Simulation summary

At the Tersoff (force field) level, SiGe7 (space group P-43m) (-1% biaxial strain in the (001) plane) shows an elastic strain energy of 2.183 meV/atom and a ⟨σ_∥⟩ (tension positive) of -1.588 GPa.